{"formula": "freestanding (001)-oriented Hf0.5Zr0.5O2 thin film 6 cation layers thick, cut from the ferroelectric orthorhombic Pca2_1 phase", "case": "polar axis c, Hf and Zr in alternate planes, 1×2 cell, with 2 × (OH⁻ added on the positive face and H⁺ added on the negative face), doped with 1 La for Hf and 1 F for O per 53 Å² cell, dopants in the outermost cation layer at the polarization's negative face", "xc": "r²SCAN on r²SCAN+rVV10 geometries", "remark": "not checked against measurements", "solution energy (taking up hexagonal La2O3 and HF and giving off monoclinic HfO2 and H2O) [eV per La]": -2.737}